DFT results

formula; functional; remark; migration barrier (along [1-10]) [eV]; migration barrier (along [33-2]) [eV]; migration barrier in the easiest direction minus the bulk's [eV]; migration barrier in the easiest direction minus the bulk's, plus the segregation energy [eV]
diffusion of the pair of substitutional Mn and a vacancy on Si sites along the Σ11 (113)[1-10] symmetric tilt grain boundary in fluorite NiSi2; RPBE; not checked against measurements; 1.67; 2.00; 0.44; -0.42